Computed values

## C in an interstitial site at the commensurate WSi2(110)/TiN(111) interface, WSi2 in its tetragonal form and TiN with Ti termination, most stable interstitial site, one solute atom per 0.71 nm², matched at 4:9 surface cells, rotated by 0.2°, TiN strained by 1.2% and 0.4%
r2SCAN results
remark: not checked against measurements; an idealized interface, with no sites tried inside the TiN
ΔE for moving the solute from an interstitial site in bulk WSi2 to the segregation site (negative = downhill): -3.90 eV